Relaxed structures from a DFT study of these cases:
- a Si dangling bond (backed by two Si and one O) with As in place of the Si near the interface of SiO2 on Si0.75Ge0.25(001) strained to Si
- a Si dangling bond (backed by two Si and one O) near the interface of SiO2 on Si0.75Ge0.25(001) strained to Si

They can include metastable forms and reference structures, such as a clean host or a free molecule. Learned potentials proposed many of the starting structures, and made any amorphous part.

A periodic cell (AsGe20H5O69Si112, charge -2), relaxed in r2SCAN:
207
Lattice="10.8886 0 0 0 10.8886 0 0.5327 0.1803 30.2467" pbc="T T T"
O 10.733 10.484 0.061
O 2.815 8.22 0.151
O 8.319 2.734 0.261
Si 4.366 4.061 0.626
Si 1.668 7.12 0.62
Si 3.901 9.377 0.649
Si 9.41 9.35 0.565
Si 7.25 1.579 0.775
As 1.762 1.84 0.779
Si 7.568 7.505 0.757
Si 9.447 3.781 0.877
Si 2.812 5.404 1.829
Si 5.604 8.227 1.906
Si 2.746 0.102 1.974
Si 8.302 5.56 1.955
Si 0.075 8.191 1.974
Si 8.317 10.838 2.049
Si 5.657 2.754 2.062
Si 0.106 2.612 2.181
Si 4.207 6.801 3.219
Si 4.204 1.37 3.316
Si 1.48 4.106 3.318
Si 1.461 9.546 3.331
Si 6.994 4.159 3.374
Si 9.693 6.805 3.385
Si 6.872 9.563 3.384
Si 9.617 1.29 3.477
Si 2.889 8.197 4.637
Si 2.876 2.771 4.669
Ge 5.526 5.461 4.716
Si 8.301 8.203 4.696
Ge 5.545 0.035 4.788
Si 8.333 2.779 4.752
Ge 0.156 5.456 4.784
Ge 0.115 10.828 4.82
Ge 1.522 1.409 6.125
Si 4.184 4.086 6.13
Ge 1.552 6.881 6.139
Ge 6.944 6.85 6.126
Si 4.178 9.513 6.129
Ge 6.96 1.433 6.168
Si 9.67 4.082 6.171
Si 9.61 9.493 6.183
Si 11.018 2.734 7.541
Si 5.552 2.775 7.528
Si 8.303 5.441 7.508
Si 2.873 5.458 7.527
Si 5.547 8.2 7.521
Si 11.01 8.183 7.531
Si 2.851 10.887 7.509
Si 8.303 10.903 7.543
Si 4.188 1.396 8.851
Si 9.647 1.382 8.911
Si 1.517 4.077 8.878
Si 6.948 4.097 8.888
Si 4.209 6.836 8.901
Si 9.654 6.806 8.868
Si 1.485 9.537 8.88
Si 6.922 9.545 8.883
Si 8.3 8.174 10.212
Si 2.886 2.75 10.257
Si 8.301 2.756 10.28
Ge 5.572 5.444 10.286
Ge 11.003 5.411 10.256
Si 2.852 8.211 10.262
Ge 5.523 10.919 10.255
Ge 11.005 10.877 10.294
Si 9.602 9.484 11.639
Ge 1.54 1.386 11.68
Ge 6.891 1.423 11.693
Si 4.218 4.074 11.691
Si 9.657 4.073 11.695
Ge 1.514 6.799 11.663
Ge 6.978 6.84 11.689
Si 4.166 9.578 11.673
Si 11.038 2.73 13.045
Si 10.938 8.11 13.002
Si 5.555 8.245 12.99
Si 8.226 10.831 12.982
Si 2.91 5.438 13.065
Si 8.335 5.438 13.09
Si 2.861 10.911 13.133
Si 5.533 2.787 13.159
Si 9.608 1.296 14.249
Si 1.419 9.438 14.313
Si 1.552 4.065 14.408
Si 4.265 6.896 14.367
Si 6.877 9.534 14.424
Si 6.976 4.138 14.496
Si 9.647 6.805 14.494
Si 4.183 1.424 14.562
Si 10.893 10.754 15.584
Si 8.37 2.655 15.7
Si 2.802 8.165 15.703
Ge 11.087 5.418 15.819
Ge 5.765 5.741 15.836
Si 8.266 8.22 15.801
Si 3.018 2.976 15.944
Ge 5.578 10.92 15.906
O 1.067 0.877 16.324
Si 10.072 3.621 16.981
Si 4.203 4.606 17.075
Si 1.812 6.578 17.122
Si 3.959 9.611 17.101
Si 9.412 9.755 17.089
Si 7.298 1.163 17.15
Si 0.803 2.01 17.45
O 2.311 2.628 17.452
Ge 6.936 7.176 17.5
O 3.026 5.61 17.656
O 8.37 10.908 17.657
H 3.037 10.532 17.823
O 5.013 3.98 18.347
H 9.649 3.983 18.347
O 1.103 7.215 18.447
O 9.991 8.969 18.416
O 6.801 2.009 18.46
Si 5.345 8.56 18.612
O 11.195 1.227 18.781
Si 6.313 3.409 19.107
O 7.543 4.475 19.154
O 9.585 6.421 19.199
Si 10.627 7.677 19.169
Si 8.002 6.03 19.387
O 5.949 9.849 19.462
O 4.764 7.533 19.768
Si 10.91 1.25 20.366
O 5.832 3.121 20.607
O 9.321 1.196 20.735
O 11.033 8.145 20.664
O 0.663 2.614 20.914
O 4.638 0.794 20.99
O 7.744 6.318 20.98
Si 5.638 10.416 20.951
O 0.686 10.785 20.98
O 3.249 2.971 21.244
Si 4.567 7.675 21.376
Si 4.708 2.345 21.462
O 1.592 4.98 21.618
Si 10.915 9.444 21.619
O 7.026 10.919 21.581
O 3.04 7.279 21.723
Si 1.778 3.363 21.804
O 4.931 9.208 21.78
Si 8.584 0.267 21.857
O 9.332 9.719 21.853
O 5.525 6.682 22.205
Si 7.016 6.103 22.423
Si 2.324 6.085 22.551
O 6.972 4.541 22.868
O 5.211 2.505 22.991
O 0.76 9.171 23.019
O 8.737 0.964 23.294
O 1.517 2.852 23.308
O 3.461 5.257 23.346
O 1.314 6.699 23.639
O 7.716 6.947 23.61
Si 6.192 3.486 23.839
H 1.931 3.28 24.068
Si 0.653 8.065 24.196
O 10.009 7.747 24.502
O 7.198 2.551 24.682
Si 8.095 1.202 24.759
O 5.305 4.343 24.879
Si 3.896 5.123 24.895
Si 8.579 7.202 24.965
O 7.201 10.788 25.163
O 2.697 4.238 25.539
O 1.384 8.607 25.502
O 4.046 6.582 25.55
O 9.332 1.446 25.759
O 8.728 5.793 25.758
O 7.94 8.351 25.911
O 5.429 8.832 25.94
H 2.816 10.593 26.109
Si 6.877 9.549 26.18
O 0.757 2.694 26.421
Si 4.543 7.665 26.662
Si 2.129 9.433 26.688
Si 10.161 2.221 26.918
Si 2.039 3.57 26.873
O 9.348 3.595 27.236
Si 8.985 5.182 27.25
O 3.242 8.394 27.291
O 3.172 2.625 27.509
O 5.328 4.178 27.58
O 5.418 6.84 27.747
O 6.909 10.165 27.67
O 1.046 9.941 27.761
O 5.427 1.443 27.854
O 1.659 4.773 27.864
O 10.225 6.019 27.893
O 10.348 1.155 28.116
O 7.619 5.378 28.076
Si 4.636 2.819 28.169
Si 6.03 5.45 28.341
Si 6.15 0.26 28.721
Si 0.596 5.545 28.818
Si 10.82 10.603 28.756
O 9.594 9.561 29.1
O 1.394 6.761 29.512
O 5.066 10.271 29.54
H 7.698 7.315 29.622
O 7.205 0.999 29.683
O 4.553 3.073 29.747
O 10.892 4.491 29.868
O 5.722 5.347 29.922

A periodic cell (AsGe20H5O69Si112, charge -2), relaxed in r2SCAN:
207
Lattice="10.8886 0 0 0 10.8886 0 0.5327 0.1803 30.2467" pbc="T T T"
O 2.833 8.213 0.127
O 8.369 2.713 0.23
As 1.529 1.454 0.513
Si 1.677 7.128 0.611
Si 4.408 4.149 0.678
Si 9.157 9.104 0.734
Si 3.937 9.333 0.663
Si 7.287 1.583 0.769
Si 9.495 3.761 0.849
Si 7.482 7.382 0.777
Si 2.835 5.452 1.87
Si 5.599 8.221 1.946
Si 2.806 0.038 1.997
Si 5.704 2.779 2.049
Si 8.362 5.511 1.965
Si 0.096 8.215 1.966
Si 0.146 2.585 2.136
Si 8.321 10.846 2.081
Si 4.229 1.413 3.311
Si 1.542 4.074 3.312
Si 4.23 6.807 3.272
Si 7.035 4.152 3.392
Si 9.718 6.811 3.374
Si 1.473 9.545 3.358
Si 6.886 9.556 3.404
Si 9.668 1.278 3.48
Si 2.89 8.182 4.649
Si 2.907 2.768 4.695
Si 8.358 2.757 4.738
Ge 0.149 5.397 4.746
Ge 5.555 5.447 4.735
Si 8.32 8.19 4.689
Ge 0.133 10.819 4.846
Ge 5.519 10.904 4.772
Ge 1.548 1.404 6.144
Ge 6.963 1.415 6.149
Ge 1.558 6.828 6.122
Ge 6.972 6.85 6.143
Si 4.167 9.501 6.139
Si 9.676 4.05 6.175
Si 4.212 4.078 6.151
Si 9.617 9.469 6.185
Si 0.134 2.72 7.546
Si 5.562 2.753 7.528
Si 2.884 5.429 7.531
Si 8.317 5.416 7.508
Si 11.008 8.144 7.513
Si 5.548 8.191 7.517
Si 2.859 10.864 7.522
Si 8.3 10.872 7.528
Si 4.197 1.379 8.854
Si 9.641 1.367 8.894
Si 1.527 4.057 8.882
Si 6.965 4.072 8.881
Si 4.208 6.828 8.893
Si 9.656 6.789 8.867
Si 1.491 9.501 8.865
Si 6.928 9.526 8.882
Si 8.298 8.151 10.201
Si 2.887 2.724 10.253
Si 8.306 2.735 10.266
Ge 5.568 5.418 10.267
Ge 11.004 5.389 10.252
Si 2.853 8.191 10.251
Ge 10.987 10.837 10.27
Ge 5.525 10.897 10.254
Si 9.591 9.454 11.637
Ge 1.529 1.356 11.661
Ge 6.9 1.41 11.693
Si 4.216 4.05 11.682
Si 9.653 4.049 11.688
Ge 1.52 6.785 11.663
Ge 6.974 6.821 11.681
Si 4.157 9.557 11.668
Si 11.027 2.704 13.025
Si 10.927 8.091 12.991
Si 5.541 8.222 12.977
Si 8.224 10.8 12.971
Si 5.521 2.767 13.146
Si 2.909 5.406 13.052
Si 8.329 5.41 13.075
Si 2.851 10.883 13.116
Si 9.602 1.272 14.234
Si 1.412 9.415 14.301
Si 1.549 4.036 14.388
Si 4.256 6.872 14.355
Si 6.869 9.512 14.409
Si 4.169 1.409 14.54
Si 6.969 4.117 14.483
Si 9.634 6.788 14.477
Si 10.88 10.729 15.568
Si 8.363 2.631 15.68
Si 2.795 8.142 15.689
Ge 11.079 5.394 15.793
Ge 5.756 5.721 15.827
Si 8.257 8.204 15.784
Si 3.012 2.958 15.924
Ge 5.564 10.904 15.887
O 1.052 0.848 16.322
Si 10.062 3.603 16.96
Si 7.286 1.149 17.135
Si 4.194 4.587 17.066
Si 1.801 6.556 17.105
Si 3.946 9.597 17.087
Si 9.399 9.741 17.073
Si 0.796 1.997 17.43
O 2.305 2.609 17.436
Ge 6.921 7.172 17.488
O 3.014 5.589 17.649
O 8.353 10.89 17.649
H 3.019 10.514 17.81
O 5.002 3.967 18.347
H 9.635 3.965 18.326
O 1.094 7.199 18.433
O 9.981 8.962 18.41
O 6.801 2.004 18.45
Si 5.334 8.563 18.605
O 11.199 1.236 18.782
Si 6.312 3.404 19.094
O 7.536 4.476 19.159
O 9.581 6.416 19.2
Si 10.623 7.67 19.153
Si 7.993 6.035 19.369
O 5.93 9.855 19.466
O 4.754 7.542 19.774
Si 10.916 1.255 20.36
O 5.843 3.119 20.605
O 9.327 1.197 20.737
O 11.037 8.145 20.651
O 0.665 2.617 20.928
O 4.642 0.804 21.026
O 7.739 6.34 20.969
Si 5.636 10.421 20.956
O 0.692 10.79 20.977
O 3.256 2.994 21.25
Si 4.564 7.685 21.377
Si 4.715 2.362 21.466
Si 10.926 9.443 21.604
O 7.032 10.912 21.587
O 1.581 4.985 21.669
O 3.039 7.283 21.741
Si 1.782 3.363 21.814
O 4.928 9.216 21.792
Si 8.591 0.264 21.851
O 9.345 9.719 21.861
O 5.523 6.695 22.214
Si 7.022 6.131 22.409
Si 2.333 6.093 22.578
O 6.995 4.57 22.869
O 5.213 2.549 23
O 0.78 9.171 23.005
O 8.751 0.964 23.293
O 1.539 2.831 23.317
O 3.483 5.263 23.358
O 7.715 6.982 23.605
O 1.356 6.721 23.697
Si 6.213 3.518 23.834
H 1.987 3.244 24.063
Si 0.665 8.093 24.202
O 10.018 7.77 24.497
Si 8.098 1.218 24.744
O 7.22 2.577 24.673
O 5.353 4.38 24.902
Si 3.928 5.13 24.898
Si 8.581 7.241 24.951
O 7.181 10.817 25.147
O 2.757 4.205 25.54
O 1.347 8.677 25.525
O 4.043 6.586 25.57
O 9.318 1.446 25.778
O 8.73 5.837 25.757
O 7.95 8.392 25.911
O 5.434 8.841 25.946
H 2.858 10.62 26.075
Si 6.871 9.581 26.166
O 0.748 2.722 26.375
Si 4.539 7.679 26.664
Si 2.153 9.484 26.68
Si 10.16 2.256 26.897
Si 2.02 3.598 26.851
O 9.354 3.633 27.216
Si 8.968 5.212 27.24
O 3.243 8.423 27.283
O 3.086 2.648 27.594
O 6.895 10.229 27.65
O 5.253 4.185 27.67
O 1.612 4.845 27.776
O 5.399 6.859 27.769
O 1.135 10.04 27.8
O 10.172 6.06 27.94
O 5.342 1.493 28.017
O 7.584 5.37 28.043
O 10.383 1.23 28.128
Si 4.527 2.861 28.296
Si 6.008 5.466 28.351
Si 6.145 0.276 28.752
Si 0.583 5.569 28.798
Si 11.044 10.805 28.854
O 9.928 9.749 29.383
O 1.399 6.763 29.51
H 7.706 7.316 29.593
O 5.105 10.233 29.563
O 7.243 0.979 29.689
O 10.939 4.465 29.833
O 4.348 3.197 29.865
O 5.772 5.387 29.949
O 0.9 0.318 30.224

A periodic cell (AsGe20H5O69Si112, charge -1, net moment 1 μB), relaxed in r2SCAN:
207
Lattice="10.8886 0 0 0 10.8886 0 0.5327 0.1803 30.2467" pbc="T T T"
O 10.723 10.515 0.042
O 2.83 8.203 0.165
O 8.35 2.723 0.266
As 1.535 1.516 0.618
Si 4.378 4.116 0.648
Si 1.667 7.113 0.615
Si 9.395 9.341 0.566
Si 7.583 7.487 0.742
Si 3.933 9.341 0.659
Si 7.267 1.576 0.763
Si 9.483 3.776 0.856
Si 2.823 5.431 1.864
Si 8.327 5.547 1.94
Si 5.63 8.202 1.911
Si 2.774 0.052 1.996
Si 5.678 2.764 2.042
Si 0.084 8.196 1.961
Si 8.323 10.84 2.05
Si 0.139 2.597 2.162
Si 4.237 6.797 3.246
Si 4.22 1.389 3.319
Si 1.516 4.091 3.335
Si 1.466 9.525 3.35
Si 7.016 4.155 3.368
Si 9.706 6.8 3.369
Si 6.884 9.555 3.378
Si 9.645 1.278 3.472
Si 2.898 2.764 4.704
Si 8.348 2.766 4.743
Ge 5.554 5.449 4.726
Si 2.9 8.18 4.652
Si 8.315 8.193 4.694
Ge 0.154 5.431 4.767
Ge 0.128 10.819 4.827
Ge 5.544 10.912 4.772
Ge 1.531 1.395 6.134
Si 4.213 4.084 6.147
Ge 1.561 6.846 6.13
Ge 6.962 6.844 6.131
Si 4.185 9.509 6.132
Ge 6.965 1.42 6.151
Si 9.678 4.066 6.169
Si 9.621 9.48 6.184
Si 0.141 2.727 7.545
Si 5.575 2.761 7.533
Si 2.888 5.448 7.535
Si 8.318 5.435 7.511
Si 0.134 8.163 7.526
Si 5.562 8.195 7.521
Si 2.863 10.879 7.518
Si 8.309 10.892 7.538
Si 4.205 1.387 8.857
Si 9.654 1.373 8.909
Si 1.529 4.07 8.884
Si 6.966 4.089 8.893
Si 4.221 6.833 8.904
Si 9.668 6.796 8.872
Si 1.496 9.522 8.88
Si 6.932 9.539 8.887
Si 8.311 8.167 10.213
Si 2.899 2.741 10.261
Si 8.314 2.749 10.286
Ge 5.587 5.441 10.286
Ge 11.017 5.405 10.263
Si 2.864 8.204 10.269
Ge 5.536 10.912 10.261
Ge 11.011 10.865 10.29
Si 9.61 9.477 11.641
Ge 1.548 1.376 11.675
Ge 6.902 1.418 11.697
Si 4.23 4.071 11.689
Si 9.669 4.067 11.7
Ge 1.525 6.795 11.668
Ge 6.99 6.836 11.691
Si 4.177 9.571 11.678
Si 11.052 2.721 13.045
Si 10.947 8.106 13.005
Si 5.566 8.239 12.994
Si 8.235 10.825 12.983
Si 2.921 5.434 13.066
Si 8.346 5.434 13.093
Si 2.869 10.907 13.133
Si 5.546 2.784 13.159
Si 9.617 1.291 14.247
Si 1.428 9.434 14.314
Si 1.564 4.06 14.408
Si 4.276 6.89 14.37
Si 6.888 9.53 14.427
Si 6.986 4.138 14.5
Si 9.655 6.804 14.497
Si 4.192 1.422 14.561
Si 10.903 10.753 15.585
Si 8.381 2.652 15.699
Si 2.811 8.161 15.702
Ge 11.098 5.415 15.817
Ge 5.776 5.741 15.842
Si 8.275 8.218 15.805
Si 3.03 2.974 15.948
Ge 5.587 10.919 15.906
O 1.076 0.887 16.308
Si 10.081 3.622 16.98
Si 4.213 4.605 17.082
Si 1.82 6.577 17.124
Si 3.964 9.614 17.096
Si 9.422 9.757 17.092
Si 7.306 1.165 17.151
Si 0.811 2.009 17.447
O 2.32 2.626 17.451
Ge 6.942 7.181 17.506
O 3.034 5.609 17.655
O 8.377 10.908 17.654
H 3.035 10.539 17.804
H 9.65 3.99 18.341
O 5.024 3.983 18.353
O 1.108 7.215 18.445
O 9.999 8.97 18.416
O 6.811 2.015 18.455
Si 5.344 8.568 18.616
O 11.196 1.216 18.767
Si 6.325 3.412 19.112
O 7.553 4.48 19.158
O 9.592 6.425 19.204
Si 10.635 7.679 19.173
Si 8.009 6.035 19.393
O 5.941 9.863 19.459
O 4.761 7.542 19.769
Si 10.913 1.256 20.355
O 5.848 3.12 20.612
O 9.323 1.204 20.724
O 11.043 8.153 20.664
O 0.665 2.629 20.883
O 4.635 0.806 21
O 7.743 6.333 20.982
Si 5.633 10.428 20.952
O 0.69 10.797 20.978
O 3.253 2.993 21.218
Si 4.563 7.686 21.377
Si 4.706 2.36 21.459
O 1.59 4.991 21.611
Si 10.919 9.456 21.615
O 7.026 10.928 21.574
O 3.035 7.291 21.725
Si 8.584 0.277 21.845
Si 1.779 3.373 21.779
O 4.928 9.219 21.78
O 9.335 9.73 21.847
O 5.52 6.694 22.208
Si 7.013 6.12 22.423
Si 2.317 6.095 22.547
O 6.97 4.558 22.872
O 5.187 2.539 22.995
O 0.759 9.184 23.019
O 8.733 0.977 23.284
O 1.52 2.846 23.279
O 3.456 5.271 23.348
O 1.301 6.705 23.634
O 7.71 6.965 23.614
Si 6.182 3.508 23.837
H 1.954 3.258 24.035
Si 0.647 8.074 24.189
O 10.003 7.771 24.512
Si 8.072 1.208 24.737
O 7.183 2.562 24.675
O 5.313 4.371 24.893
Si 3.89 5.127 24.892
Si 8.57 7.227 24.965
O 7.168 10.796 25.13
O 2.71 4.203 25.522
O 1.383 8.61 25.498
O 4.009 6.577 25.576
O 9.293 1.442 25.762
O 8.724 5.821 25.767
O 7.926 8.373 25.915
O 5.41 8.829 25.938
H 2.8 10.612 26.108
Si 6.85 9.566 26.158
O 0.722 2.699 26.394
Si 4.517 7.672 26.665
Si 2.118 9.446 26.677
Si 2 3.579 26.843
Si 10.13 2.23 26.899
O 9.332 3.609 27.236
Si 8.956 5.193 27.251
O 3.228 8.418 27.302
O 3.088 2.634 27.559
O 5.251 4.181 27.648
O 6.869 10.221 27.637
O 1.612 4.819 27.789
O 5.386 6.853 27.765
O 1.028 9.95 27.753
O 10.168 6.034 27.948
O 5.343 1.483 27.981
O 10.326 1.169 28.108
O 7.576 5.363 28.059
Si 4.528 2.849 28.254
Si 5.997 5.461 28.344
Si 6.135 0.274 28.734
Si 10.8 10.615 28.731
Si 0.582 5.552 28.799
O 9.591 9.566 29.108
O 1.397 6.749 29.515
H 7.718 7.314 29.603
O 5.092 10.247 29.567
O 7.225 0.991 29.679
O 4.349 3.162 29.829
O 10.944 4.458 29.852
O 5.737 5.37 29.942

A periodic cell (AsGe20H5O69Si112), relaxed in r2SCAN:
207
Lattice="10.8886 0 0 0 10.8886 0 0.5327 0.1803 30.2467" pbc="T T T"
O 8.349 2.696 0.249
O 2.813 8.193 0.152
As 1.485 1.42 0.471
Si 4.383 4.134 0.648
Si 1.651 7.102 0.591
Si 3.922 9.323 0.639
Si 7.257 1.56 0.747
Si 7.452 7.359 0.742
Si 9.135 9.091 0.717
Si 9.482 3.754 0.823
Si 2.814 5.434 1.86
Si 8.336 5.503 1.949
Si 5.585 8.2 1.934
Si 2.783 0.035 1.979
Si 5.678 2.762 2.03
Si 0.081 8.198 1.951
Si 0.135 2.575 2.124
Si 8.297 10.836 2.07
Si 4.21 1.396 3.305
Si 1.516 4.068 3.312
Si 4.215 6.781 3.261
Si 1.449 9.539 3.341
Si 7.004 4.139 3.374
Si 9.698 6.795 3.362
Si 6.861 9.546 3.395
Si 9.661 1.259 3.462
Si 2.876 8.173 4.645
Si 8.345 2.746 4.73
Si 2.888 2.757 4.703
Ge 0.141 5.403 4.746
Ge 5.547 5.438 4.731
Si 8.301 8.18 4.699
Ge 0.124 10.812 4.84
Ge 5.51 10.904 4.769
Ge 1.526 1.391 6.139
Ge 6.952 1.406 6.138
Si 4.203 4.074 6.147
Ge 1.543 6.826 6.115
Ge 6.95 6.834 6.136
Si 4.159 9.5 6.131
Si 9.666 4.05 6.162
Si 9.61 9.468 6.184
Si 11.02 2.721 7.545
Si 5.569 2.751 7.528
Si 2.877 5.441 7.529
Si 8.31 5.422 7.508
Si 11.011 8.146 7.52
Si 5.547 8.19 7.516
Si 2.851 10.872 7.523
Si 8.295 10.882 7.532
Si 4.199 1.379 8.856
Si 9.642 1.366 8.905
Si 1.519 4.066 8.883
Si 6.957 4.079 8.89
Si 4.209 6.827 8.9
Si 9.658 6.784 8.87
Si 1.483 9.51 8.877
Si 6.919 9.532 8.884
Si 8.301 8.159 10.208
Si 2.892 2.736 10.257
Si 8.306 2.742 10.284
Ge 5.578 5.435 10.281
Ge 11.01 5.399 10.264
Si 2.854 8.197 10.268
Ge 5.529 10.907 10.262
Ge 10.999 10.856 10.286
Si 9.6 9.47 11.637
Ge 1.54 1.369 11.669
Ge 6.895 1.413 11.697
Si 4.223 4.066 11.686
Si 9.661 4.061 11.698
Ge 1.517 6.79 11.668
Ge 6.981 6.83 11.688
Si 4.169 9.565 11.677
Si 11.046 2.716 13.042
Si 10.94 8.103 13.003
Si 5.561 8.234 12.992
Si 8.228 10.821 12.98
Si 2.916 5.43 13.063
Si 8.339 5.43 13.091
Si 2.862 10.903 13.129
Si 5.54 2.781 13.157
Si 9.611 1.287 14.244
Si 1.422 9.431 14.312
Si 1.559 4.056 14.405
Si 4.272 6.885 14.369
Si 6.883 9.527 14.426
Si 6.979 4.136 14.499
Si 9.649 6.8 14.496
Si 4.186 1.42 14.558
Si 10.899 10.751 15.585
Si 8.378 2.651 15.695
Si 2.809 8.159 15.698
Ge 11.094 5.412 15.814
Ge 5.772 5.741 15.843
Si 8.272 8.218 15.804
Si 3.027 2.973 15.946
Ge 5.583 10.919 15.902
O 1.071 0.889 16.302
Si 10.078 3.619 16.978
Si 7.302 1.166 17.15
Si 4.21 4.603 17.084
Si 1.816 6.577 17.122
Si 3.959 9.615 17.093
Si 9.419 9.757 17.094
Si 0.809 2.007 17.447
O 2.317 2.625 17.446
Ge 6.938 7.186 17.505
O 8.371 10.908 17.65
O 3.029 5.607 17.65
H 3.026 10.543 17.791
H 9.642 3.99 18.336
O 5.021 3.984 18.353
O 1.107 7.22 18.439
O 9.997 8.974 18.418
O 6.81 2.019 18.452
Si 5.34 8.577 18.618
O 11.199 1.214 18.768
Si 6.326 3.416 19.112
O 7.552 4.486 19.153
O 9.595 6.428 19.198
Si 10.637 7.683 19.173
Si 8.013 6.039 19.386
O 5.935 9.873 19.46
O 4.756 7.55 19.768
Si 10.922 1.257 20.358
O 5.855 3.126 20.614
O 9.334 1.206 20.731
O 11.048 8.156 20.665
O 0.677 2.633 20.879
O 4.643 0.815 21.016
O 7.747 6.344 20.974
Si 5.638 10.434 20.958
O 0.701 10.799 20.983
O 3.262 3.01 21.231
Si 4.564 7.692 21.377
Si 4.714 2.371 21.467
O 1.581 4.997 21.642
Si 10.931 9.458 21.619
O 7.036 10.926 21.577
O 3.038 7.294 21.733
Si 8.594 0.276 21.848
Si 1.782 3.376 21.785
O 4.934 9.222 21.783
O 9.347 9.731 21.858
O 5.522 6.694 22.202
Si 7.018 6.131 22.413
Si 2.328 6.1 22.563
O 6.991 4.571 22.873
O 5.203 2.554 23.002
O 0.773 9.183 23.024
O 8.744 0.976 23.29
O 1.522 2.834 23.281
O 3.475 5.266 23.346
O 7.707 6.987 23.604
O 1.349 6.722 23.682
Si 6.205 3.521 23.836
H 1.979 3.232 24.03
Si 0.659 8.087 24.203
O 10.015 7.758 24.508
Si 8.079 1.214 24.736
O 7.205 2.576 24.681
O 5.344 4.387 24.902
Si 3.913 5.125 24.885
Si 8.574 7.236 24.949
O 7.161 10.809 25.131
O 2.748 4.188 25.524
O 1.342 8.655 25.535
O 4.012 6.576 25.576
O 9.29 1.425 25.786
O 8.708 5.829 25.757
O 7.941 8.385 25.912
O 5.42 8.827 25.933
Si 6.856 9.57 26.142
H 2.833 10.623 26.088
O 0.726 2.705 26.362
Si 4.522 7.672 26.655
Si 2.143 9.473 26.679
Si 2 3.583 26.824
Si 10.139 2.243 26.885
O 9.34 3.62 27.224
Si 8.943 5.197 27.231
O 3.24 8.426 27.296
O 3.054 2.634 27.591
O 6.875 10.216 27.635
O 5.225 4.172 27.67
O 1.591 4.831 27.756
O 5.383 6.852 27.767
O 1.12 10.013 27.813
O 5.316 1.482 28.016
O 10.139 6.048 27.952
O 10.368 1.222 28.131
O 7.564 5.349 28.052
Si 4.496 2.848 28.279
Si 5.986 5.456 28.333
Si 6.125 0.26 28.723
Si 0.564 5.55 28.771
Si 11.015 10.786 28.834
O 9.894 9.733 29.378
O 1.375 6.742 29.502
H 7.688 7.307 29.557
O 5.089 10.219 29.553
O 7.222 0.953 29.68
O 10.938 4.446 29.825
O 4.311 3.176 29.86
O 5.747 5.377 29.941
O 0.851 0.289 30.23
